Simulation summary

With r2SCAN+rVV10, we obtain for a w-Al0.67Sc0.33N(0001) capacitor (Pd(110) electrodes, shorted, V = 0) (film of 8 cation planes, ordered alloy, rarer cation arranged in zigzag chains, cubic close-packed Pd strained in-plane to the film, abrupt interfaces and a single domain, interface the polarization is directed away from) (remark: not checked against measurements; the electrode is strained by up to 5.6%; an electrode reconstructed) a Sc(film)–Pd(electrode) contacts per unit interface area of 14.5 per nm², a length of the shortest contact between scandium in the film and palladium in the electrode of 2.86 Å and an average Sc(film)–Pd(electrode) contact distance of 3.31 Å.